Calculated properties

Compound  Symmetry  Theory  Result
HgZnSSe  P3m1  DFT-r2SCAN  lowest Γ-point phonon frequency excluding acoustic modes (imaginary reported as negative) 30.61 1/cm; average lattice thermal conductivity at room temperature 0.990 W/(m·K); in-plane (⊥ c) lattice thermal conductivity at room temperature 1.183 W/(m·K); κ$_{L}$ along the c axis at room temperature 0.604 W/(m·K); isotopically pure lattice thermal conductivity κ$_{pure}$ at room temperature, averaged over x, y and z 0.999 W/(m·K)
ordered Cd$_{0.4}$Zn$_{0.6}$S  I$\bar{4}$m2, no. 119  DFT-r2SCAN  lowest Γ-point phonon frequency excluding acoustic modes (imaginary reported as negative) 45.56 1/cm; direction-averaged optical dielectric constant 5.495; long-wavelength index of refraction (isotropic average) 2.344; linear birefringence (e-ray index minus o-ray index) 0.018